We ran rMS-RPBEl on HfS4Se4Zr3 (space group P3, #143) and found that its calculated maximum gap around the Fermi energy is 0.790 eV and its calculated highest occupied to lowest unoccupied eigenvalue gap is 0.790 eV.

We ran rMS-RPBEl on the (100) facet of CdHK2Sb (space group P21/m, #11) (d_slab = 14.1 Å) and found that its CBM depth below vacuum is 0.9 eV.

When a neutral vacant Sn site in yttrium tin carbide (Y2SnC) (space group R-3m, #166) (cell size N_atoms = 28) is calculated with PBEsol, the electronic density of states near the Fermi level (within about 0.4 eV) is 0.396 states/eV per atom.

We ran PBEsol on a substitutional Si impurity at the B site in BHO4Zn2 (space group P21, #4) (x_Si = 25%) and found that its total magnetic moment per cell is 1 μB and its maximum local spin moment is 0.107 μB.

When a substitutional O impurity at the N site (site 2 of 2) in CNTa2 (space group P-6m2, #187) (x_O = 25%) is calculated with HSE06, the electronic density of states near the Fermi level (within about 0.4 eV) is 0.314 states/eV per atom.

When the (11-20) facet of CdS2TeZn2 (space group P3m1, #156) (d_slab = 6.1 Å) is calculated with WC (remark: doubtful: it includes the strain energy of another functional's geometry), the surface energy is 0.4 J/m^2.

When the (100) facet of Ir8Pt intermetallic (space group I4/mmm, #139) (d_slab = 8.1 Å) is calculated with HSE06 (remark: doubtful: it includes the strain energy of another functional's geometry), the surface energy is 3.3 J/m^2.

When Zr2Ta2MoC5 (space group C2/m) is calculated with r²SCAN, the electronic density of states near the Fermi level (within about 0.4 eV) is 0.275 states/eV per atom.